DFT results

Within PBEsol0, the indium niobium oxide InNbO₄ [Cmmm, #65] is found to have a calculated electronic band gap of 4.28 eV.
Within PBE+U, the scandium copper gallium oxide ScCu₂GaO₄ [P312, #149] is found to have a calculated electronic band gap of 1.89 eV.
O4 Si1 Ti1 [Cmmm, #65] (on the lattice of SnSiO4) was studied in DFT-HSE06, where its calculated electronic band gap equals 2.46 eV.
Within PBE+D3(BJ), a 2D form of S3 Se3 Sn4 Te2 is found to have a calculated electronic band gap of 0.00 eV.